Computed values

## TiMoCo (010) (Ima2, orthorhombic), 8.8 Å thin film
PBEsol results
DOS within ~0.2 eV of E<sub>F</sub>: 1.214 states/eV per atom